Computed values

formula  case  theory  remark  Eb,H (positive if bound) w.r.t. interstitial H 6.6 Å into Si0.75Ge0.25 at EF = EV(Si0.75Ge0.25) [eV]  H binding energy, interstitial reference 6.6 Å into the Si0.75Ge0.25 (positive = bound), EF at the Si0.75Ge0.25 midgap [eV]  binding energy of H (positive for bound) referenced to the H interstitial 6.6 Å deep in Si0.75Ge0.25, EF at the conduction-band minimum of Si0.75Ge0.25 [eV]
S_Si + H near the HfO2/SiO2/Si0.75Ge0.25(001) interface, Si0.75Ge0.25 pseudomorphically strained to Si  2.5 Å beneath interface 1 in Si0.75Ge0.25, upper (001) Si0.75Ge0.25–SiO2 interface  HSE06  one site in one model; includes a wider rearrangement of the stack; not checked against measurements  1.57  2.06  1.63